DFT results

Q: What does r2SCAN give for monoclinic S6 Sn2 Zr1 (P2₁/m, #11)?
A: The cell volume per atom is 24.4 Å3/atom.

Task: estimate the optB86b-vdW result for Mg5Sb2Te2 (R-3m).
Answer: cell volume per atom 26.3 Å3/atom

Task: estimate the r2SCAN result for tetragonal Al2 Ga2 Li1 (I4/mmm, #139).
Answer: cell volume per atom 18.5 Å3/atom

Task: estimate the r2SCAN result for orthorhombic H3 Na2 Pd1 (Immm, #71).
Answer: cell volume per atom 12.3 Å3/atom

Q: What does r²SCAN+rVV10 give for cubic Ca1 Te3 (Im3̄m, #229)?
A: The cell volume per atom is 32.5 Å3/atom.

Task: estimate the r2SCAN result for monoclinic calcium diantimonide (CaSb₂) (P2₁/m, #11).
Answer: cell volume per atom 29.4 Å3/atom

Task: estimate the r²SCAN+rVV10 result for orthorhombic Cs2 Pb1 Se2 (Ibam, #72).
Answer: cell volume per atom 42.4 Å3/atom

Q: What does r²SCAN+rVV10 give for Rb2HfSe3 (C2/m)?
A: The cell volume per atom is 30.1 Å3/atom.